Formula, Case, Functional, Remark, "E_surf (mean of both faces, relative to the crystal and free HCl and H2O at 0 K) [J/m²]", Energy with respect to the bulk monoclinic (P21/c) phase and isolated HCl and H2O molecules at 0 K [meV per cation], ΔE_bulk of the parent phase relative to the m-phase (P21/c) [meV per cation], "ΔE per O → 2 Cl exchange vs. the bare slab (HCl in, H2O out, negative if favorable) [eV]", Absolute vacuum-level difference between the two surfaces [eV]
a free-standing (110) film of 8 cation layers cut from monoclinic (P21/c) Hf0.5Zr0.5O2, "Hf and Zr in alternate planes, with 1 × (O replaced by 2 Cl) on each face per 38 Å² cell", r2SCAN on r2SCAN+rVV10 geometries, not checked against measurements, 0.66, 197.6, 0.3, -2.178, 0.14